Computed values

crystal; case; method; remark; BE(Ru 3d5/2) relative to the Fermi edge with single-line experimental calibration [eV]; Ru 3d5/2 chemical shift referenced to the substrate's own Ru 3d5/2 line [eV]
Ru(0001) surface with a monolayer of hydrogen adsorbed at fcc hollow sites; "surface Ru atom (bonded to 2 H and 9 Ru; level with the adsorbate-free surface's top heavy atom; one of 3 alike) beside reacted 1,3-dimethylimidazol-2-ylidene (turned into C5H9N2 (with H from the slab, with no bond to the surface)), adsorption density 0.99 nm⁻²"; PBEsol ΔSCF on r²SCAN+rVV10 geometries; "its lab check passed, but had no case like this; other products may be lower"; 279.73; -0.26